Simulation summary

Crystal & Case & Method & Remark & Result \\
\hline
AlN(10-10) surface with every topmost Al capped by one NH$_{2}$ and every topmost N by one H & Cl atom (in Cl3Si; bonded to Si; Cl-Si 2.09 Å; one of 2 alike) of the adsorbed product of the step N-H* + SiCl4 → N-SiCl3* + HCl, 1.08 nm⁻² coverage & r2SCAN on r2SCAN+rVV10 geometries & the product may have lower forms & Bader atomic charge q(Cl) in the electronic ground state -0.76 e; net Bader charge of the core-ionized chlorine atom, core-hole charge included 0.02 e; core-hole-induced increase in the adsorbate's Bader electron count (overestimates CT) 0.17; range (max − min) of Cl 2p3/2 shifts over like atoms in the initial-state approximation 0.34 eV \\
Ru(0001) with one hcp-bound O atom per four top-layer Ru atoms (2×2 periodicity) & Cl atom (bonded to Al, and to Ru of the surface; one of 2 alike) of intact adsorbed AlMeCl2, 0.99 nm⁻² coverage & r2SCAN on r2SCAN+rVV10 geometries & - & Bader atomic charge q(Cl) in the electronic ground state -0.72 e; net Bader charge of the core-ionized chlorine atom, core-hole charge included -0.08 e; core-hole-induced increase in the adsorbate's Bader electron count (overestimates CT) 0.37 \\